Simulation summary

Compound  Space group  System  Method  Mean width of the phonons, as a share of their frequency, at 300 K by the Boltzmann equation in HSE06, with one element's mass changed [%]  Share of the lattice thermal conductivity that is tunnelling between modes at 300 K by the Boltzmann equation in HSE06, with one element's mass changed [%]  Share of the heat-carrying phonons' scattering that is by four-phonon collisions at 300 K by the Boltzmann equation in HSE06, with one element's mass changed [%]  Free path beyond which half of the heat is carried at 300 K by the Boltzmann equation in HSE06, with one element's mass changed [nm]
Ca2 Mn1 O6 Sn1  #14  temperature: 300, mass of: Sn, mass: 47.9  Boltzmann equation in the hybrid HSE06, with Sn's mass set to 47.9  1.68  9.39  9.9  32.8
Cs1 F6 Fe1 Ni1  #74  temperature: 300, mass of: Cs, mass: 12.0  Boltzmann equation in the hybrid HSE06, with Cs's mass set to 12  5.50  30.40  20.9  5.2
FeCrWO6  P42nm  temperature: 300, mass of: W, mass: 127.6  Boltzmann equation in the hybrid HSE06, with W's mass set to 127.6  2.47  6.76  8.4  55.6
Cs4 Ir1 O4  #12  temperature: 300, mass of: Ir, mass: 40.0  Boltzmann equation in the hybrid HSE06, with Ir's mass set to 40  7.09  20.16  18.4  9.8